Simulation summary

r²SCAN run on O at the fcc Ir Σ9 (114)[1-10] symmetric tilt GB, one solute per 1.25 nm² of boundary area (remark: not checked against measurements; the parted cell's thin grains changed as it relaxed) finished: solute energy at the fracture surface, left in place after cleavage, relative to substitutional solution in bulk Ir (negative = segregates) = -2.79 eV
r²SCAN run on P at the Ir(111)/β-Si3N4(0001) coincidence interface, one solute atom per 1.60 nm², with Si3N4 strained 3.2% and 3.2% to fit a 25:3 surface-cell match at 30° rotation (remark: not checked against measurements; an idealized interface, with no sites tried inside the Si3N4; includes a transfer of charge that parted faces wouldn't have) finished: solute segregation energy to the free Si3N4 fracture surface relative to a substitutional site in bulk Ir (negative if bound) = -1.21 eV